DFT results

HfSSe, free-standing 2D crystal by GGA-PBE → electron effective mass 0.38 electron masses
Ga2InP3 (Cm), uniaxially strained by +2.25% along [100], zero transverse strain by r²SCAN (remark: doubtful: the result may have an error that comes from the set-up or the analysis) → electron effective mass 0.18 electron masses
Rb4P3Br3 (Cm) by GGA-PBE (remark: doubtful) → electron effective mass 1.39 electron masses
In6TeO12 (R-3) by GGA-PBE → electron effective mass 0.17 electron masses
ordered W0.25Mo0.75Te2 (Imm2), (010) plane strained biaxially by +2% by GGA-PBE (remark: doubtful) → electron effective mass 0.79 electron masses
germanium telluride (GeTe), free-standing 2D crystal by GGA-PBEsol → electron effective mass 0.11 electron masses
AlLuLa2O6 (C2/m), uniaxially strained by -3.6% along [010], zero transverse strain by optB88-vdW → electron effective mass 0.88 electron masses
LaYAl2O6 (Fm-3m) by GGA-PBEsol → electron effective mass 0.48 electron masses
monoclinic InGaO3 (C2/m), +4.5% biaxial strain in the (010) plane, other dimensions held by GGA-PBEsol → electron effective mass 0.18 electron masses
cadmium fluoride (CdF2), free-standing 2D crystal, ε_biax = +1% in plane by r²SCAN → electron effective mass 0.54 electron masses
magnesium metagermanate (MgGeO3) (P4mm), at a pressure of 1 GPa by revPBE+D3(BJ) → electron effective mass 0.25 electron masses
AlInAg2O4 (P-6m2) by GGA-PBE → electron effective mass 0.40 electron masses
HfAl2SrO6 (R32) by r2SCAN+rVV10 → electron effective mass 0.74 electron masses
HfSi2O6 (C222) by GGA-PBEsol → electron effective mass 0.57 electron masses
ordered InTe0.5Se0.5 (Cm), (001) plane strained biaxially by -1.2% by PBE+D3(BJ) → electron effective mass 0.07 electron masses
MgZn3O4 (Pmm2), +1.5% biaxial strain in the (001) plane, other dimensions held by BLYP+D3 → electron effective mass 0.21 electron masses
magnesium tantalate (MgTa2O6) (P-42_1m) by RPBE → electron effective mass 1.32 electron masses
Tl2MoO6 (P-31m) by GGA-PBEsol → electron effective mass 0.39 electron masses
SnGeSi2O8 (P3), at a pressure of 6 GPa by PBEsol+D3(BJ) → electron effective mass 0.67 electron masses
In3GaP4 (Cm), +0.5% biaxial strain in the (100) plane by GGA-PBE → electron effective mass 0.05 electron masses
Nb2TaK3O9 (P4/mmm), sheared by +2.25% between the [001] and [110] axes by GGA-PBEsol → electron effective mass 0.39 electron masses
WSSe (P-3m1) by GFN1-xTB (tight binding) → electron effective mass 0.97 electron masses
LaBa2SbO6 (R-3), (0001) plane strained biaxially by -2% by GGA-PBE (remark: doubtful) → electron effective mass 0.64 electron masses
NbTaLi2O6 (R3), (0001) plane strained biaxially by +0.75% by GGA-PBE (remark: doubtful) → electron effective mass 1.40 electron masses